Calculated properties

HSE06 run on zinc-blende SiC, oxygen–carbon defect pair (OC–CSi), 3C polytype, charge +1, spin 1/2, about C3v symmetry, nucleus: C with 4 Si at 1.87 to 1.89 Å, 3.55 Å from the atom with the most spin, mean of 3 alike finished: smallest-magnitude principal component of the carbon-13 HFC tensor = 6.93 MHz, ¹³C hyperfine principal value A_2 (intermediate in magnitude) = 7.02 MHz, largest-magnitude principal value of the ¹³C hyperfine tensor = 7.62 MHz, core contribution to A_iso(¹³C) = 0.33 MHz